Simulation summary

[transition-state theory on ωB97M-V//r2SCAN+rVV10] hydroxylated (101) surface of α-cristobalite SiO₂, 4.9 OH nm⁻², all single silanols, reaction O-Co(iPr-amd)* + HCOOH → O-Co(O2CH)* + HiPr-amd (co-reactant's ligand exchange; following O-H* + Co(iPr-amd)2 → O-Co(iPr-amd)* + HiPr-amd; the grafted Co is bonded to one O and one OH of the surface; iPr-amd = N,N'-diisopropylacetamidinato), 1.63 nm² cell (remark: r2SCAN+rVV10 missed its lab check on barriers; a lower path may exist; the products lie above the transition state; the reference surface isn't in its lowest form; the reference surface relaxed to a lower form): log10 k (s⁻¹) for barrier crossing from the adsorbed state, 100 °C = 11.6, log10 k (s⁻¹) for barrier crossing from the adsorbed state, 200 °C = 11.9, log10 k (s⁻¹) for barrier crossing from the adsorbed state, 300 °C = 12.1